DFT results

crystal; case; theory; remark; result
β phase of the clean GaAs(001)-c(4×4) surface; reaction CBr4(g) → CBr3* + Br* (dissociative adsorption) at the two atoms of one dimer (bare As and bare As), dimer located midway along its block, lateral cell area 1.28 nm²; r2SCAN+rVV10; not checked against measurements; reaction energy from separated reactants to product -0.43 eV
free-standing (110) film of 3 cation layers cut from zinc blende (F-43m) ZnO; pristine surface, indexed using lattice parameters 4.5, 4.5 and 4.5 Å; r2SCAN+rVV10; this method missed its lab check; expansion (+) or contraction (−) of the 1–2 cation layer spacing relative to bulk (numbering starts at the outermost layer, both faces averaged) -11.6 %
monoclinic HfO2 of space group P21/c doped with Y (6.25% of cation sites) and Si (3.12% of cation sites), compensated by vacancies on 1.56% of O sites; σ = 0, single SQS configuration, Hf29Y2SiO63; r2SCAN+rVV10; -; "effective coordination number of Y 6.5; mean bond distance of Y to its bonded neighbours 2.245 Å; effective coordination number of Hf 6.5; mean bond distance of Hf to its bonded neighbours 2.119 Å; effective coordination number of Si 4.0; mean bond distance of Si to its bonded neighbours 1.677 Å"
3R-indium monoselenide; hydrogen interstitial defect; HSE06; -; d_min(H–In), q = +1 1.85 Å
clean monoclinic ZrO2(-111) substrate after MoO2Cl2 adsorption; non-dissociative adsorption, θ = 0.75 nm⁻²; r2SCAN+rVV10; at best metastable, as a reacted form is lower in r2SCAN+rVV10; "surface distortion energy 2.78 eV; E_def(adsorbate) 3.03 eV; interaction energy between the deformed adsorbate and the deformed surface -8.77 eV; nonlocal dispersion contribution to the adsorption energy -0.57 eV; change in vibrational zero-point energy (ZPE) due to adsorption 0.05 eV; highest harmonic wavenumber of the adsorbate 1024 cm^-1"
reaction CF3CH2I⁺(g) → CH2ICF2⁺(g) + F(g); parent molecule: 1,1,1-trifluoro-2-iodoethane; ωB97M-V//ωB97X-D3(BJ); not checked against measurements; dissociation energy at 0 K 3.14 eV
the gas-phase ligand exchange CoCl2 + AlH3 → CoHCl + AlH2Cl; -; collision-limit rate theory on PW6B95-D3(BJ)//ωB97X-D3(BJ); "not checked against measurements; no saddle was found, and the real rate may be far lower; the pair may be trapped as a complex"; "common logarithm of an upper bound on the second-order rate coefficient in cm³ molecule⁻¹ s⁻¹ at 100 °C in the infinite-pressure limit -9.4; common logarithm of an upper bound on the second-order rate coefficient in cm³ molecule⁻¹ s⁻¹ at 200 °C in the infinite-pressure limit -9.3; common logarithm of an upper bound on the second-order rate coefficient in cm³ molecule⁻¹ s⁻¹ at 300 °C in the infinite-pressure limit -9.3; common logarithm of an upper bound on the second-order rate coefficient in cm³ molecule⁻¹ s⁻¹ at 400 °C in the infinite-pressure limit -9.2"
Ru(0001) surface with a 1/4 ML p(2×2) oxygen adlayer in hcp hollow sites; "Ga atom (in CH3Ga; bonded to C, and to 3 Ru of the surface) of reacted GaMe3 (split into CH3Ga (on Ru) and 2 × CH3 (on Ru)), 0.99 nm⁻² coverage"; r2SCAN ΔSCF on r2SCAN+rVV10 geometries; "not checked against measurements; other products may be lower"; "core-level Ga 2p3/2 binding-energy shift (relative to Ga bonded to 3 C in gaseous GaMe3, after adding the adsorbate-free surface's work function) -1.73 eV; initial-state part of the Ga 2p3/2 shift (relative to Ga bonded to 3 C in gaseous GaMe3, after adding the adsorbate-free surface's work function) 1.66 eV; final-state (screening) part of the Ga 2p3/2 shift (relative to Ga bonded to 3 C in gaseous GaMe3, after adding the adsorbate-free surface's work function) -3.39 eV"
polar Pca2₁ Hf0.5Zr0.5O2 containing Ca on 3.12% of cation sites together with compensating O-site vacancies on 1.56% of O sites; (001) film, +3% biaxial strain, Zr16Hf15CaO63 SQS cell, single domain, axis 1 = long axis, axis 3 ∥ P (fluorite reference); r2SCAN+rVV10; not checked against measurements; "stiffness coefficient C44 77 GPa; stiffness coefficient C55 47 GPa; stiffness coefficient C66 84 GPa"
HfCl4 adsorbed on NH2/NH3-terminated GaN(0001), 3 NH2 and 1 NH3 per 4 top Ga atoms; non-dissociative adsorption, θ = 0.95 nm⁻²; rev-vdW-DF2//r2SCAN+rVV10; "not checked against measurements; the slab has an unscreened polarization field"; adsorbate binding energy Eb (more negative = stronger binding) -1.30 eV
boron atom replacing selenium in a free-standing 1T-PtSe2 monolayer; -; r2SCAN+rVV10; "depends on the cell's size; not checked against measurements"; formation energy when neutral (from α-B and solid Se) 2.33 eV
thermal ALD of Rh on Rh(111) using sequential pulses of Rh(Me-amd)(CO)2, O2 and H2; doses: 10 Pa for 2 s then 100 Pa for 10 s then 100 Pa for 10 s, with 5 s purges, Me-amd: N,N'-dimethylacetamidinate; a mean-field microkinetic model on optB88-vdW//rev-vdW-DF2 (worse than guessing on published processes); "this model missed its lab check; depends on steps whose barriers are unknown; the model has no sink for the precursor's carbon, so any that stays limits growth; no sign that the precursor is stable"; highest temperature of the ALD window, scanned from 50 to 400 °C 275 °C